First-principles data

| formula | space group | theory | result |
|---|---|---|---|
| Ba3SbO | Pm-3m | r²SCAN+rVV10 | mean Bader basin volume V_Bader of Ba 28.5 Å3; mean Bader basin volume V_Bader of Sb 54.0 Å3; mean Bader basin volume V_Bader of O 15.4 Å3 |
| orthorhombic Au3Al2 | Pnma, #62 | r2SCAN meta-GGA | mean Bader basin volume V_Bader of Au 24.4 Å3; mean Bader basin volume V_Bader of Al 7.0 Å3 |
| orthorhombic Ca2Pt8P | Amm2, #38 | r2SCAN meta-GGA | mean Bader basin volume V_Bader of Ca 12.9 Å3; mean Bader basin volume V_Bader of Pt 19.9 Å3; mean Bader basin volume V_Bader of P 13.0 Å3 |
| rhombohedral K4ScPa3Te8 | R-3m, #166 | r²SCAN+rVV10 | mean Bader basin volume V_Bader of K 22.0 Å3; mean Bader basin volume V_Bader of Sc 12.6 Å3; mean Bader basin volume V_Bader of Pa 24.6 Å3; mean Bader basin volume V_Bader of Te 47.2 Å3 |
| monoclinic guanidinium hexafluorosilicate | C2/m, #12 | r²SCAN+rVV10 | mean Bader basin volume V_Bader of Si 2.3 Å3; mean Bader basin volume V_Bader of C 4.2 Å3; mean Bader basin volume V_Bader of N 16.1 Å3; mean Bader basin volume V_Bader of H 2.6 Å3; mean Bader basin volume V_Bader of F 14.3 Å3 |
| tetragonal Hf2Pd | I4/mmm, #139 | r2SCAN meta-GGA | mean Bader basin volume V_Bader of Hf 17.1 Å3; mean Bader basin volume V_Bader of Pd 22.3 Å3 |
| trigonal Sr3Fe2PdO9 | P-3m1, #164 | r²SCAN+U | mean Bader basin volume V_Bader of Sr 15.3 Å3; mean Bader basin volume V_Bader of Fe 6.7 Å3; mean Bader basin volume V_Bader of Pd 10.2 Å3; mean Bader basin volume V_Bader of O 11.8 Å3 |
| orthorhombic FrMoF6 | Immm, #71 | r²SCAN+U | mean Bader basin volume V_Bader of Fr 42.2 Å3; mean Bader basin volume V_Bader of Mo 8.9 Å3; mean Bader basin volume V_Bader of F 17.0 Å3 |
| monoclinic NiTi2S4 | Cm, #8 | r2SCAN meta-GGA | mean Bader basin volume V_Bader of Ni 11.6 Å3; mean Bader basin volume V_Bader of Ti 9.0 Å3; mean Bader basin volume V_Bader of S 22.5 Å3 |
| orthorhombic EuAl3AmO7 | Cmm2, #35 | r2SCAN meta-GGA | mean Bader basin volume V_Bader of Eu 17.4 Å3; mean Bader basin volume V_Bader of Al 3.5 Å3; mean Bader basin volume V_Bader of Am 19.1 Å3; mean Bader basin volume V_Bader of O 16.0 Å3 |
| MoMn4Al | F-43m | r2SCAN meta-GGA | mean Bader basin volume V_Bader of Mo 17.8 Å3; mean Bader basin volume V_Bader of Mn 13.0 Å3; mean Bader basin volume V_Bader of Al 10.4 Å3 |
| monoclinic Tl2HfSi2O7 | P21/m, #11 | r2SCAN meta-GGA | mean Bader basin volume V_Bader of Tl 26.8 Å3; mean Bader basin volume V_Bader of Hf 9.9 Å3; mean Bader basin volume V_Bader of Si 2.7 Å3; mean Bader basin volume V_Bader of O 15.1 Å3 |
| CoRu5Ga6 | Immm | r2SCAN meta-GGA | mean Bader basin volume V_Bader of Co 12.1 Å3; mean Bader basin volume V_Bader of Ru 16.3 Å3; mean Bader basin volume V_Bader of Ga 11.0 Å3 |
| KCdZnF6 | P312 | r2SCAN meta-GGA | mean Bader basin volume V_Bader of K 20.9 Å3; mean Bader basin volume V_Bader of Cd 14.6 Å3; mean Bader basin volume V_Bader of Zn 7.6 Å3; mean Bader basin volume V_Bader of F 16.7 Å3 |
| YCoP | I41md | r2SCAN meta-GGA | mean Bader basin volume V_Bader of Y 14.4 Å3; mean Bader basin volume V_Bader of Co 15.4 Å3; mean Bader basin volume V_Bader of P 20.4 Å3 |
| trigonal V3Br7Cl | P3m1, #156 | r²SCAN+U+rVV10 | mean Bader basin volume V_Bader of V 10.7 Å3; mean Bader basin volume V_Bader of Br 32.4 Å3; mean Bader basin volume V_Bader of Cl 26.7 Å3 |
| rhombohedral Cu3NiTi8S16 | R3m, #160 | r2SCAN meta-GGA | mean Bader basin volume V_Bader of Cu 13.2 Å3; mean Bader basin volume V_Bader of Ni 12.8 Å3; mean Bader basin volume V_Bader of Ti 9.1 Å3; mean Bader basin volume V_Bader of S 23.0 Å3 |
| SrFe3Ge2 | P63/mmc | r2SCAN meta-GGA | mean Bader basin volume V_Bader of Sr 19.8 Å3; mean Bader basin volume V_Bader of Fe 13.8 Å3; mean Bader basin volume V_Bader of Ge 22.5 Å3 |
| tetragonal YTaCo | P4/nmm, #129 | r2SCAN meta-GGA | mean Bader basin volume V_Bader of Y 17.7 Å3; mean Bader basin volume V_Bader of Ta 18.1 Å3; mean Bader basin volume V_Bader of Co 23.6 Å3 |
| La2AgIn | Fm-3m | r2SCAN meta-GGA | mean Bader basin volume V_Bader of La 25.9 Å3; mean Bader basin volume V_Bader of Ag 30.6 Å3; mean Bader basin volume V_Bader of In 36.9 Å3 |
| rhombohedral Y3Ni8Pd | R3m, #160 | r2SCAN meta-GGA | mean Bader basin volume V_Bader of Y 13.9 Å3; mean Bader basin volume V_Bader of Ni 14.0 Å3; mean Bader basin volume V_Bader of Pd 18.4 Å3 |
| orthorhombic NaBaAlS3 | Pnma, #62 | r2SCAN meta-GGA | mean Bader basin volume V_Bader of Na 10.0 Å3; mean Bader basin volume V_Bader of Ba 26.9 Å3; mean Bader basin volume V_Bader of Al 5.1 Å3; mean Bader basin volume V_Bader of S 36.1 Å3 |
| monoclinic C7H8O4 | P21/c, #14 | r²SCAN+rVV10 | mean Bader basin volume V_Bader of C 7.2 Å3; mean Bader basin volume V_Bader of H 6.6 Å3; mean Bader basin volume V_Bader of O 15.6 Å3 |
| CoV2S6 | C2/m | r²SCAN+rVV10 | mean Bader basin volume V_Bader of Co 11.4 Å3; mean Bader basin volume V_Bader of V 8.4 Å3; mean Bader basin volume V_Bader of S 21.0 Å3 |
| Cs2LiCmCl6 | Fm-3m | r²SCAN+rVV10 | mean Bader basin volume V_Bader of Cs 37.0 Å3; mean Bader basin volume V_Bader of Li 3.7 Å3; average Bader volume of Cm 18.6 Å3; mean Bader basin volume V_Bader of Cl 32.0 Å3 |
| tetragonal LaRh2B2C | I4/mmm, #139 | r2SCAN meta-GGA | mean Bader basin volume V_Bader of La 18.7 Å3; mean Bader basin volume V_Bader of Rh 16.5 Å3; mean Bader basin volume V_Bader of B 5.7 Å3; mean Bader basin volume V_Bader of C 14.6 Å3 |
| rhombohedral Na4CoIr3S8 | R-3m, #166 | r2SCAN meta-GGA | mean Bader basin volume V_Bader of Na 9.0 Å3; mean Bader basin volume V_Bader of Co 9.9 Å3; mean Bader basin volume V_Bader of Ir 16.2 Å3; mean Bader basin volume V_Bader of S 23.0 Å3 |
| orthorhombic CaCuGe2 | Cmcm, #63 | r2SCAN meta-GGA | mean Bader basin volume V_Bader of Ca 13.9 Å3; mean Bader basin volume V_Bader of Cu 16.0 Å3; mean Bader basin volume V_Bader of Ge 23.1 Å3 |
| orthorhombic LiCaSi2 | Pnma, #62 | r2SCAN meta-GGA | mean Bader basin volume V_Bader of Li 3.7 Å3; mean Bader basin volume V_Bader of Ca 14.6 Å3; mean Bader basin volume V_Bader of Si 31.0 Å3 |
| alpha-LiUO2(AsO4) | P-1, #2 | r2SCAN meta-GGA | mean Bader basin volume V_Bader of Li 3.4 Å3; mean Bader basin volume V_Bader of U 15.0 Å3; mean Bader basin volume V_Bader of As 7.8 Å3; mean Bader basin volume V_Bader of O 16.5 Å3 |
| β-sodium metavanadate | - | r2SCAN meta-GGA | mean Bader basin volume V_Bader of Na 8.7 Å3; mean Bader basin volume V_Bader of V 7.2 Å3; mean Bader basin volume V_Bader of O 17.6 Å3 |
| monoclinic Mg2PdSn2 | C2/m, #12 | r2SCAN meta-GGA | mean Bader basin volume V_Bader of Mg 7.4 Å3; mean Bader basin volume V_Bader of Pd 29.1 Å3; mean Bader basin volume V_Bader of Sn 33.2 Å3 |